Q: What does r2SCAN+rVV10 give for CuSi2N3 in Cmc21?
A: The V/N is 10 Å³/atom.

Q: What does DFT (r2SCAN) give for hexagonal Cu6In intermetallic in P63/m, #176?
A: The magnetization M is 0.0 μB per atom.

Q: What does r2SCAN+rVV10 give for triclinic cesium lead vanadium selenide CsPbVSe4 in P-1, #2?
A: The E_form is -0.9 eV atom⁻¹.

Task: estimate the r2SCAN+rVV10 result for rhombohedral Hf2PNSe in R-3m, #166.
Answer: V/N 18 Å³/atom

Q: What does DFT (r2SCAN) give for Ba2Sr3O5 in P-3m1?
A: The magnetization M is 0.0 μB per atom.

Task: estimate the r2SCAN+U result for monoclinic Sr4GaTi2RuO12 in C2/m, #12.
Answer: volumetric mass density 5.63 g/cm3

Task: estimate the DFT (r2SCAN) result for trigonal CuSiS in P-3m1, #164 (no spin).
Answer: E_form -0.2 eV atom⁻¹

Task: estimate the r2SCAN+rVV10 result for triclinic GaCl2F in P-1, #2.
Answer: E_form -1.9 eV atom⁻¹

Q: What does DFT (PBEsol) give for hexagonal Nd3Lu3CrSbTe in P-6, #174 (remark: 4f moments left out)?
A: The highest magnetic moment on any atom is 1.95 Bohr magnetons, the magnetization is 0.00 T, the absolute DOS spin polarization at EF is 0.00 % and the E(lowest non-FM order) − E(FM) is -40 meV per magnetic atom.

Q: What does hybrid DFT (HSE06) give for BaV2O2F8 in P622 (no spin)?
A: The E_form is -3.1 eV atom⁻¹.

Q: What does r2SCAN+rVV10 give for monoclinic hafnium telluride Hf2Te5 in P21/m, #11?
A: The E_form is -0.8 eV atom⁻¹.

Q: What does r2SCAN+rVV10 give for In2SbSe5 in P3m1?
A: The volumetric mass density is 5.73 g/cm3, the decomposition energy ΔEd (compound minus competing phases) is 29 meV per atom and the energy of cohesion is 3.19 eV atom⁻¹.

Task: estimate the DFT (r2SCAN) result for the (110) surface of Cr4CoAl3 in P4/mmm.
Answer: work function 4.8 eV

Q: What does DFT (r2SCAN) give for hexagonal tantalum nitride Ta3N2 in P63/mmc, #194?
A: The volumetric mass density is 15.50 g/cm3, the energy of cohesion is 7.68 eV atom⁻¹ and the density of states at the Fermi level is 0.48 per eV per atom.

Task: estimate the r2SCAN+rVV10 result for AlCrO4F in C2/c.
Answer: V/N 12 Å³/atom

Task: estimate the DFT (r2SCAN) result for tetragonal K2Ba2OTe2 in I4/mmm, #139.
Answer: r2SCAN electronic dielectric constant 4.14

Q: What does r2SCAN+rVV10 give for trigonal magnesium aluminum selenide Mg2Al2Se5 in P-3m1, #164?
A: The volumetric mass density is 3.97 g/cm3, the decomposition energy ΔEd (compound minus competing phases) is 17 meV per atom and the energy of cohesion is 3.94 eV atom⁻¹.

Q: What does DFT (r2SCAN) give for NiB in Cmcm?
A: The rigidity modulus is 121 GPa and the Young's modulus E is 317 GPa.

Task: estimate the r2SCAN+U result for cubic NaLi3Mo2Tc2O12 in Pn-3, #201.
Answer: theoretical energy band gap 0.7 eV

Task: estimate the DFT (r2SCAN) result for tetragonal MnGa3 intermetallic in P42/mnm, #136.
Answer: highest magnetic moment on any atom 2.08 Bohr magnetons, magnetization 0.00 T, absolute DOS spin polarization at EF 0.00 % and E(lowest non-FM order) − E(FM) -39 meV per magnetic atom

Task: estimate the DFT (r2SCAN) result for rhombohedral Zr2Mn3Al intermetallic in R-3m, #166.
Answer: bulk modulus 89 GPa

Task: estimate the r2SCAN+rVV10 result for tetragonal Sr2ScO3Cl in P-421m, #113.
Answer: V/N 17 Å³/atom

Q: What does r2SCAN+rVV10 give for tetragonal magnesium aluminum telluride MgAl2Te4 in I-4, #82?
A: The E_form is -0.7 eV atom⁻¹.

Q: What does r2SCAN+U give for CaV4O9 in P4/n?
A: The bulk modulus is 65 GPa.